According to DFT-r2SCAN, a dilute Dy impurity in Co$_{4}$Fe$_{5}$Ge (C2/m, no. 12) has a heat of solution of Dy of 1.63 eV, a heat of solution of Dy at saturation of 3.79 eV and a change of volume by one atom of Dy of 13.0 Å³.